formula & space group & case & functional & remark & result & observed \\
\hline
AgMgInSe3 (silver magnesium indium selenide) & I-42d & - & r²SCAN+rVV10 & - & formation energy per atom -0.8 eV per atom & - \\
Nd2Mo3O12 (neodymium molybdenum oxide) & C2/c & - & r²SCAN & - & D_calc 5.16 g cm⁻³; formation energy with respect to competing phases -23 meV atom⁻¹ & density 5.14 g/cm³ \\
RhHf6Mo11O48 (rhodium hafnium molybdenum oxide) & Cm & - & r²SCAN+rVV10 & - & atomic volume 15 A^3/atom & - \\
Cu-Au compound Cu3Au2 & P4/m & (121) slab & r²SCAN & - & γ_surf 1.2 J/m² & Cu0.6Au0.4 (alloy): mean surface energy 0.93 J/m² (1123 K) \\
CaGe4O9 & P321 & - & r²SCAN & - & D_calc 4.60 g cm⁻³; formation energy with respect to competing phases 54 meV atom⁻¹; energy of cohesion 5.11 eV per atom & CaGe4O9 (hexagonal): density 4.61 g/cm³ \\
TiCuAl2 & P4/mmm & - & derived from r²SCAN, and from the RPA on the lowest face (on RPBE's orbitals, with r²SCAN's relaxation) & - & Rice–Thomson ratio μb/γ (b = atomic spacing, γ = RPA surface energy) 10.3 & - \\
Ta6S (tantalum sulfide) & P-1 & C interstitial defect (C_i) & r²SCAN & - & single-atom carbon binding energy in the host 1.50 eV; ΔV on adding one C atom 4.2 Å^3; total magnetic moment of the cell with one extra C atom relative to the pristine cell 0.00 Bohr magnetons & - \\
B2 HgMg & - & - & r²SCAN+rVV10 & - & net spin moment 0.0 μB per atom & - \\
Y2Ba9Si6O24 & R-3 & - & r²SCAN & - & calculated electronic band gap 5.3 eV & - \\
Ni5GaAs2 & Immm & - & r²SCAN & - & D_calc 8.45 g cm⁻³; formation energy with respect to competing phases 42 meV atom⁻¹; energy of cohesion 4.25 eV per atom; density of states at the Fermi level 0.68 per eV per atom & - \\
V5C2 (vanadium carbide) & C2/c & P interstitial defect (P_i) & r²SCAN & with one C atom pushed out of its site, with the framework broken & single-atom phosphorus binding energy in the host 0.99 eV & - \\
Mn2Li2Si4O11 & P-1 & (01-1) slab & r²SCAN+U & - & γ_surf 1.0 J/m² & - \\
Ti8GaLa7Sb8O48 & P312 & - & GGA-PBEsol & - & D_calc 5.64 g cm⁻³; formation energy with respect to competing phases 49 meV atom⁻¹ & - \\
SnZnCu2TeSe3 & P1 & (01-1) slab & r²SCAN+rVV10 & - & semilocal ionization energy 4.91 eV; χ (semilocal DFT) 4.64 eV & - \\
NiBe7Ag16Ge8S32 & C2 & - & r²SCAN & - & formation energy per atom -0.5 eV per atom & - \\
Cu3HfTe4 (copper hafnium telluride) & P-43m & (211) slab & r²SCAN & - & γ_surf 0.5 J/m² & - \\
BeHfTe (beryllium hafnium telluride) & P4/nmm & - & r²SCAN+rVV10 & - & shear modulus 26 GPa; Young's modulus E 66 GPa & - \\
Ag2SnTe3 (silver tin telluride) & Cc & (010) slab & r²SCAN & - & γ_surf 0.3 J/m² & - \\
Nb-Mn-Pd compound NbMnPd6 & P4/mmm & - & r²SCAN & - & area-averaged γ of the equilibrium crystal shape (ECS) 1.703 J/m²; equilibrium morphology flatness 1.19; elongation of the Wulff shape 1; sphericity of the equilibrium crystal shape 0.94; formation energy of a 5-nanometer particle -0.195 eV per atom & - \\
Fe-Co-Ga compound Fe5CoGa6 & P2/m & double counting: fixed, kelvin: 600 & r²SCAN+DMFT at 600 K with a fixed double counting & - & relative DMFT spectral weight of the magnetic ions at the poorer gap edge (taken as 0 for no gap or a gap set by a wide band) 0.00 % & - \\
Na5InS4 (sodium indium sulfide) & P21/m & (011) slab & r²SCAN & perhaps lowered by a distortion & γ_surf 0.3 J/m² & - \\
La5Sn2Ge (lanthanum tin germanide) & Pbam & - & r²SCAN+rVV10 & - & shear modulus 25 GPa; Young's modulus E 65 GPa & - \\
benitoite-type BaSi4O9 & - & - & HSE & - & calculated min. direct gap 6.40 eV & - \\
hexagonal Pd2Ge & P-62m & - & r²SCAN & - & bulk modulus 168 GPa & - \\